Calculations on MoHfS4 (P-6m2, hexagonal) (-0.5% isotropic strain within the (0001) plane) with PBE+D3(BJ) yield a lattice constant a of 3.308 Å, a lattice constant c of 12.04 Å, a density of 5.861 g/cm³, a mean distance to the nearest neighbour of 2.470 Å, a shortest distance from S to its first shell of neighbours of 2.436 Å and a longest distance from S to its first shell of neighbours of 2.503 Å.
Calculations on an ultrathin sheet of GeBi2STe3 (+1.5% in-plane uniaxial strain perpendicular to the shortest lattice vector) with HSE (remark: doubtful) yield an electron affinity of 5.06 eV.